Simulation summary

[LDA] F3 In1 [R3̄c, no. 167]: E_f = -2.68 eV atom⁻¹; vs experiment: formation enthalpy = -1189.9 kJ/mol (298 K)
[PBEsol] Na1 S2 Yb1 [R3̄m, no. 166]: E_f = -1.61 eV atom⁻¹